{"compound": "Bi1 Cu1 O1 Te1", "space_group": "P4/nmm", "system": "elements: Bi and Te", "method": "HSE06", "lowest Bi–Te antisite pair formation energy [eV]": 2.86}